DFT results

RPBE on rescaled r²SCAN geometries run on TiSi2 (space group Cmcm), free-standing 0.53 nm thick (001) film, 3 atomic layers finished: density of states at the Fermi level = 0.475 states/(eV atom)
r²SCAN+rVV10 run on carbon-doped Hf0.5Zr0.5O2, monoclinic P21/c polymorph, 12.5% cation-site doping, no applied stress, one SQS realization with cell contents Hf14Zr14C4O64 (remark: not checked against measurements) finished: average high-frequency dielectric constant ε_∞ = 4.38